DFT results

Compound & Symmetry & System & experiment & Functional & Remark & Result \\
\hline
Al2CoRu & Fm-3m & - & - & WC & doubtful & density of states within about 0.2 eV of the Fermi energy 0.534 states/eV per atom \\
B1 SiC & - & - & - & GGA-PBEsol & - & density of states within about 0.2 eV of the Fermi energy 0.144 states/eV per atom; total energy per atom referenced to the zinc-blende (B3) structure 659.7 meV/atom \\
kagome FeGe & - & sheared by +2.4% between the [0001] and [1-100] axes & unstrained FeGe (hexagonal, P6/mmm): ordered moment = 1.7 μB (for Fe, neutron diffraction) & GGA-PBEsol & - & density of states within about 0.2 eV of the Fermi energy 0.769 states/eV per atom; spin polarisation near the Fermi level -56.45 %; maximum atom-resolved spin moment 1.347 Bohr magnetons; E_strain 1.901 meV/atom; τ 1.836 GPa \\
ScMgB4 & Pmmm & - & - & GGA-PBE & - & density of states within about 0.2 eV of the Fermi energy 0.198 states/eV per atom \\